With HSE06, we obtain for Ga_Tl (site 1 of 2) in Br3InTl (R3, no. 146) (substituted fraction x = 1/6) a substitution energy E_sub of 0.9 eV.
With r2SCAN, we obtain for the (110) face of Al3Ni2Rh (P4/mmm, no. 123) (film thickness 12.3 Å) a DOS near EF (about ±0.2 eV) of 0.454 states/eV per atom.
With HSE06, we obtain for Fe_Ni in BCo2Ni (C2, no. 5) (substituted fraction x = 1/8) a DOS near EF (about ±0.4 eV) of 0.225 states/eV per atom, a spin polarization near the Fermi level of -8.54 %, a M_tot per cell of 33.66 μ_B and a max. atomic spin moment ms of 3.113 μ_B.
Calculations on Al3Au2Hf2IrZr (Amm2, no. 38) with HSE06 yield a calculated band gap of 0.0 eV.
Calculations on the (100) face of HgS2Sn (P-1, no. 2) (film thickness 3.7 Å) with HSE06 yield a calculated band gap of 0.0 eV.
With rSCAN, we obtain for Sc2AsPO6 (R3m) a volume of 14 A^3/atom.
Calculations on Sn2Te5 (C2/m, no. 12) with optB86b-vdW yield a hole effective mass (harmonic mean over directions) of 0.176 m₀.
With HSE06, we obtain for a (110)-cut slab of BaCaZn (approx. thickness 11 Å, La instead of the outermost Ba) a vacuum work function of 3.1 eV.
Calculations on Ir4Rh (I4/m, no. 87) with PBEsol yield a DOS near EF (about ±0.2 eV) of 0.980 states/eV per atom.
With PBEsol+DMFT, we obtain for Al_Co in CoV (Pm-3m, no. 221) (substituted fraction x = 1/16) a max. long-lived d moment (PM state) of 0.845 μ_B and a largest instantaneous d-shell magnetic moment of 2.008 μ_B.
Calculations on Zr_Au in B11 AuTi (substituted fraction x = 1/16) with r2SCAN yield a substitution energy E_sub of 1.5 eV.
Calculations on a (11-20) film of YPd2Sb (about 11 Å thick (on the ordered crystal's own axes)) with PBEsol yield a DOS near EF (about ±0.2 eV) of 0.595 states/eV per atom.
With r2SCAN, we obtain for the (111) face of Cl6Rb2Re (Fm-3m, no. 225) (film thickness 17.2 Å) (remark: not the ground state) an electron affinity of 3.9 eV.
With PBEsol, we obtain for AgCa2N (Cmcm, no. 63) an isotropic shear modulus μ (Hill approximation) of 34.97 GPa, a VRH Young's modulus of 87.07 GPa, a ν (Hill average) of 0.245, a polycrystalline longitudinal elastic wave velocity vl of 4.921 km s⁻¹, a polycrystalline transverse sound velocity of 2.860 km s⁻¹ and a θD^el of 350.3 K.
With r2SCAN, we obtain for CdSSeTeZn2 (Cm, no. 8) an effective mass of electrons of 0.13 m₀.
Calculations on CoFe5Ni4 (P4/m, no. 83) with HSE06 (remark: doubtful: it includes the strain energy of another functional's geometry) yield an enthalpy of formation of -0.2 eV per atom.
With PBEsol, we obtain for Li4ZnCdGe2S8 (Amm2) (remark: doubtful: it relaxed to a cell whose proportions differ from the given one's by over 8%) a hole effective mass (harmonic mean over directions) of 1.450 m₀ and an enthalpy of mixing ΔH_mix from the I-42m end members Li2CdGeS4 and Li2ZnGeS4 of 4.541 meV per atom.
Calculations on the (100) face of CsGaP (Immm, no. 71) (film thickness 3.8 Å) with LDA (remark: doubtful: it includes the strain energy of another functional's geometry) yield a surface energy of 0.6 J m-2.
With r2SCAN, we obtain for the (11-20) face of CuMgP2Y (P3m1, no. 156) (film thickness 8.0 Å) an electron affinity of 3.0 eV.
With r2SCAN, we obtain for Cd_i (q = 0) in CdS6Te2Zn7 (Cm, no. 8) (calculated in a cell of 32 atoms) a greatest distance moved by any host atom of 0.373 Å.
With r2SCAN, we obtain for S_Se (site 5 of 8) in PtSe8Sn2Ta (P3m1, no. 156) (substituted fraction x = 1/32) (remark: doubtful: it includes the strain energy of another functional's geometry) a substitution energy E_sub of 0.0 eV.
Calculations on the (10-10) surface of HfMoSi (P-62m) (12.1 Å film) with r2SCAN yield a vacuum work function of 4.1 eV.
Calculations on Al4SiSnTe2 (I-4, no. 82) with r2SCAN yield a polycrystalline transverse sound velocity of 2.812 km s⁻¹ and a θD^el of 305.4 K.
With r²SCAN+D3(BJ)-ATM, we obtain for the (10-10) face of Ga3Mg3PdPt2 (P-62m, no. 189) (film thickness 18.1 Å) (remark: doubtful) a DOS near EF (about ±0.2 eV) of 0.330 states/eV per atom.
Calculations on a sheet of SnPtO4 with r²SCAN+D3(BJ)-ATM yield a calculated largest gap near EF of 2.519 eV and a calculated HOMO-LUMO energy gap ΔEHL of 2.519 eV.
Calculations on LaY4 (R-3m, no. 166) with HSE06 yield a calculated band gap of 0.0 eV.
With HSE06, we obtain for MgRhScZn (F-43m, no. 216) a calculated band gap of 0.0 eV.
Calculations on a (010)-cut slab of AgPd8Zn2 (thickness ≈ 10 Å, indices referred to the ordered cell, Au substituted for the outermost Pd) with HSE06 yield a vacuum work function of 4.9 eV.
Calculations on Mg_Mo in molybdenum monoboride (MoB) (C2/c, no. 15) (substituted fraction x = 1/14) with r²SCAN-L yield a DOS near EF (about ±0.4 eV) of 0.422 states/eV per atom.
Calculations on F4HgNa2 (C2/m, no. 12) with SevenNet-0 (machine-learned potential) (remark: without LO-TO splitting) yield a highest optical phonon frequency at Γ of 397 cm^-1.
Calculations on AlHf4InPt4Sb2 (I-4, no. 82) with PBEsol yield a volume of 21 A^3/atom.
Calculations on the (100) face of iron monoboride (FeB) (Cmcm, no. 63) (film thickness 5.7 Å) with PBEsol yield a net magnetization of 0.7 μB per atom.